Calculated properties

## the reaction Mo(acac)2* → Mo(acac)* + acac* on Mo(110), acac: acetylacetonate
r2SCAN+rVV10//rev-vdW-DF2 results
remark: this method puts whole depositions too far uphill
ΔE of reaction with adsorbates at infinite separation: 0.39 eV

## cyclo[C(CH2CH3)CH2CH2CHCHCH]* + * → cyclo[C(CH2CH3)CH2CHCHCHCH]* + H* over Ru(10-11)
optB88-vdW//rev-vdW-DF2 results
remark: not checked against measurements
ΔE of reaction with adsorbates at infinite separation: -0.61 eV

## the reaction Rh(EtCp)(CO)2* → Rh(EtCp)(CO)* + CO* on Rh(111)
r2SCAN+rVV10//rev-vdW-DF2 results
remark: this method puts whole depositions too far uphill; the slab's lower magnetic state isn't used
ΔE of reaction with adsorbates at infinite separation: -0.57 eV

## methylated amorphous SiO2 (a model of SiOCH), with 2.8 Si-CH3 and 1.4 OH per nm², reaction [CHO2]* + Ru(tmm)(CO)3 → [CHO2]Ru(tmm)(CO)2* + CO (Ru(tmm)(CO)3 = tricarbonyl(trimethylenemethane)ruthenium) at a full inhibitor layer of HCOOH (bound by HCOOH + OH* → CHO2* + H2O; 1.4 per nm²), less one molecule per cell,, 1.45 nm² cell
r2SCAN+rVV10 results
remark: not checked against measurements; one patch of a glass that a learned potential made; the slab may have a lower form
reaction energy before product desorption, relative to the separated reactants: 0.92 eV
reaction energy from the separated reactants to the separated products: 1.13 eV

## the reaction CH3C(O)O* + O* → CH2C(O)O* + OH* on Ir(111)
r2SCAN+rVV10//rev-vdW-DF2 results
remark: not checked against measurements
ΔE of reaction with adsorbates at infinite separation: 0.55 eV

## surface decomposition of SiHF2* to SiHF* + F* on the Si termination of TiSi2(111) in the C54 phase
r2SCAN+rVV10//rev-vdW-DF2 results
remark: not checked against measurements
ΔE of reaction with adsorbates at infinite separation: 0.23 eV

## the reaction SiHCH3* → CH3* + SiH* on Si-terminated NbSi2(10-12)
optB88-vdW//rev-vdW-DF2 results
remark: not checked against measurements
ΔE of reaction with adsorbates at infinite separation: -0.13 eV